Simulation summary

Ti2Te2P, two-dimensional (2D) nanosheet by r2SCAN -> work function 5.02 eV
Nb2Ti3N5 (space group Immm, No. 71), (001)-oriented surface, t_film = 22.8 Å by PBE -> work function 3.43 eV
MnPTe3, Ge substituting for P in a sheet, 1 in 6 by PBE -> work function 4.53 eV
Cs2TiPCl (space group P-6m2), (11-20) surface, 8.5 Å film by r2SCAN (remark: doubtful) -> work function 1.61 eV
Mo2W (space group Fmmm, No. 69), (010)-oriented surface, t_film = 8.9 Å by rev-vdW-DF2 -> work function 4.90 eV
AgCuAl2 (space group R3m), (11-20) surface, 5.8 Å film by PBEsol -> work function 4.11 eV
ZrTiSi2 (space group Pmc21), (010) surface, 5.2 Å film by PBE -> work function 3.92 eV
AuGe2 (space group Fm-3m, No. 225), (311)-oriented surface, t_film = 9.3 Å by MS2 -> work function 4.52 eV
TaC, thin film exposing the (110) face, thickness ~8 Å, Nb replacing the outermost Ta atoms by optB88-vdW -> work function 4.34 eV
TaTi (space group Cmmm, No. 65), (010)-oriented surface, t_film = 13.7 Å by PBEsol -> work function 4.66 eV
fcc In, (001)-oriented surface, t_film = 7.2 Å by PW91 -> work function 4.15 eV [experiment: In (tetragonal, In type, I4/mmm): work function = 4.08 eV]
MnReGe2 (space group P21), (001) surface, 9.6 Å film by r2SCAN (remark: doubtful) -> work function 4.77 eV
TiSbSe2Te2 (space group Pm), sheet, 1 layer by LDA+SOC (remark: doubtful) -> work function 5.42 eV
ThSi2-type BaGe2, (110)-oriented surface, t_film = 8.4 Å by r2SCAN -> work function 3.18 eV
C40 NbSi2, (0001)-oriented surface, t_film = 6.6 Å by PBE -> work function 4.20 eV [experiment: NbSi2 (P6222): work function = 4.19 eV (298 K)]
VTiGe4 (space group F222, No. 22), (110)-oriented surface, t_film = 4.2 Å by r2SCAN -> work function 4.53 eV
hcp Hf (space group P63/mmc, No. 194), (11-20)-oriented surface, t_film = 6.4 Å by optB88-vdW -> work function 2.78 eV [experiment: Hf (hcp, P63/mmc): work function = 3.9 eV (photoemission)]
MnSb (space group P63/mmc, No. 194), (11-20)-oriented surface, t_film = 8.0 Å by PBEsol -> work function 4.35 eV
Sc3InN4 (space group R-3m), (11-20) surface, 4.8 Å film by PBE -> work function 3.59 eV
nickeline (NiAs) (space group P63/mmc), (11-20) surface, 9.1 Å film by revPBE+SOC -> work function 4.74 eV
YGa2 (space group P6/mmm), (11-20) surface, 4.2 Å film by PBEsol -> work function 3.89 eV
SrSi2 (space group R-3m), (11-20) surface, 7.8 Å film by PBE -> work function 2.99 eV
rock-salt BiLu, (001)-oriented surface, t_film = 6.2 Å by PBE -> work function 4.15 eV
Ta3NbS8 (space group P-3m1), sheet, 3 layers by r2SCAN+D3(BJ) -> work function 5.27 eV